| crystal | system | functional | lowest Hirshfeld spin population on one I atom | highest Hirshfeld spin population on one I atom |
|---|---|---|---|---|
| gaseous CoOI2⁺ | quintet, rearranged, cation of: diiodooxocobalt | ωB97X-D3(BJ) | 0.52 | 0.58 |
| gaseous CCl2I2⁻ | doublet, anion of: dichlorodiiodomethane | ωB97X-D3(BJ) | 0.08 | 0.41 |